{"compound": "reaction TiBr4* + Si* → TiBr3* + SiBr* on Si-terminated TiSi(210) (axes b < c < a)", "method": "r2SCAN+rVV10//rev-vdW-DF2", "remark": "this method puts whole depositions too far uphill", "reaction energy for separately adsorbed reactants and products [eV]": 0.00}
{"compound": "gas-phase formation of SiCl₃I and AlHI₂ from SiHCl₃ and AlI₃ via ligand exchange", "method": "transition-state theory with Eckart tunneling on ωB97M-V//ωB97X-D3(BJ)", "remark": "not checked against measurements", "log10 of the high-pressure-limit rate constant (cm³ molecule⁻¹ s⁻¹) at 100 °C": -28.6, "log10 of the high-pressure-limit rate constant (cm³ molecule⁻¹ s⁻¹) at 200 °C": -25.9, "log10 of the high-pressure-limit rate constant (cm³ molecule⁻¹ s⁻¹) at 300 °C": -24.0, "log10 of the high-pressure-limit rate constant (cm³ molecule⁻¹ s⁻¹) at 400 °C": -22.7}
{"compound": "polar o-HfO₂ with 3.12% of the cations replaced by Ti", "system": "stress-free, one quasi-random Hf31TiO64 cell, lowest unconstrained path found for polarization reversal in 32 formula units", "method": "HSE06 on r2SCAN+rVV10 geometries", "calculated electronic band gap (at the transition state) [eV]": 4.67}
{"compound": "fully strained (unrelaxed in-plane) epitaxial Rh layer on W(110)", "method": "DFT-PBEsol", "remark": "the same calculation in r2SCAN+rVV10 missed its lab check on wetting", "differential formation energy per atom of monolayer 1, unstrained bulk metal reference (wetting if negative) [eV]": -0.77, "energy per atom to add ML 2, referenced to strain-free bulk metal [eV]": 0.56, "energy per atom to add ML 3, referenced to strain-free bulk metal [eV]": 0.19, "formation energy of the first monolayer per unit area, from the bulk metal and the bare substrate [J/m2]": -1.75, "per-atom atomization energy of the first adsorbed monolayer, to free atoms and the bare substrate [eV]": 7.44, "energy change per atom on swapping the first monolayer with the substrate's outermost layer [eV]": 0.87}
{"compound": "Co(0001) with adsorbed CF₃ and no other surface species or termination layer", "system": "coverage 1.19 per nm², intact", "method": "r2SCAN+rVV10", "energy cost of deforming the surface to its adsorbed geometry [eV]": 0.05, "deformation energy of the adsorbate [eV]": 0.56, "interaction term of the adsorption energy, with adsorbate and surface in their deformed geometries [eV]": -2.52, "nonlocal correlation contribution to the adsorption energy (dispersion) [eV]": -0.26, "change in zero-point energy upon adsorption [eV]": 0.00, "largest harmonic wavenumber of the adsorbed species [cm^-1]": 1052}
{"compound": "amorphous indium gallium zinc oxide with an atomic ratio of In:Ga:Zn = 1:1:4", "system": "Zn atom (neighbours O at 1.89, 1.90 and 1.90 Å; nearest metal Zn at 3.01 Å; 2.31 Å from the defect) at an O vacancy (charge +2; the missing O was bonded to 1 In and 3 Zn; nearest metals Zn at 2.0 Å, Zn at 2.3 Å, In at 2.4 Å, Zn at 2.6 Å and Zn at 3.3 Å)", "method": "r2SCAN ΔSCF", "remark": "not checked against measurements; a learned potential made the glass; without the cell's charged background, about 0.2 eV higher per unit of positive charge", "core-electron binding energy shift ΔCEBE of Zn 2p from the Zn mean in the defect-free film [eV]": 0.88}
{"compound": "subsurface interstitial B under the Al/Sc-terminated Al3Sc(111) surface", "system": "1.1 B atoms/nm², most stable site 2.15 to 4.3 Å deep", "method": "rev-vdW-DF2", "remark": "a host atom moved far off its site", "maximum host-atom displacement [Å]": 1.33, "elastic strain energy stored in the host lattice [eV]": 1.37}
{"compound": "TiAl", "space_group": "P4/mmm", "system": "antisite disorder, long-range order parameter 0.00, where 1 is ordered and 0 random, atoms at rest, averaged over directions", "method": "PBEsol + Kubo-Greenwood", "remark": "not checked against measurements", "ρ_res [μΩ cm]": 154}
{"compound": "noncrystalline SiO₂ surface with 4.1 OH per 100 Å²", "system": "etch step (*O)Si(OH)3 + H2O(g) → *OH + Si(OH)4(g) (H2O breaking the last Si-O back bond; once the site has reacted with 2 H2O), at the Si that starts bonded to O at 1.61, O at 1.61, O at 1.63 and O at 1.65 Å, whose 1.63 Å bond breaks, 1.45 nm² cell", "method": "HSE06-D3(BJ)//r2SCAN+rVV10", "remark": "r2SCAN+rVV10 missed its lab check on barriers; a better way to the gas may need less; one patch of a glass that a learned potential made; one site of one small amorphous model; the surface is metastable, as it has a lower form", "max(E_later − E_earlier) over all pairs of states on the reaction pathway, desorption included [eV]": 1.65}
{"compound": "bare C54-TiSi2(001)", "system": "surface Ti atom (bonded to 8 Si, and to Br of the adsorbate; level with the adsorbate-free surface's top heavy atom) beside intact adsorbed HBr, coverage 0.64 per nm²", "method": "PBEsol ΔSCF on r2SCAN+rVV10 geometries", "remark": "its lab check passed, but had no case like this; the thin slab distorts; the surface is metastable, as it has a lower form; at best metastable, as a reacted form is lower", "Ti 2p3/2 BE shift from the substrate signal [eV]": 0.48}
{"compound": "Nb", "space_group": "Im3̄m", "system": "freestanding 0.23 nm (110) film, 1 atomic layer, 300 K, current along [1-1-1]", "method": "DFT-r2SCAN", "remark": "not checked against measurements", "Sharvin conductance per unit width with E_F shifted by -0.2 eV [G₀/nm]": 6.74, "Sharvin conductance per unit width with E_F shifted by -0.1 eV [G₀/nm]": 7.03, "Sharvin conductance per unit width with E_F shifted by +0.1 eV [G₀/nm]": 7.61, "Sharvin conductance per unit width with E_F shifted by +0.2 eV [G₀/nm]": 7.91}
{"compound": "the gas-phase dissociative ionization e⁻ + IrOCl → IrO⁺ + Cl + 2 e⁻", "method": "PBE0-D3(BJ)//ωB97X-D3(BJ)", "remark": "not checked against measurements", "thermochemical reaction threshold ΔE(0 K) [eV]": 13.27}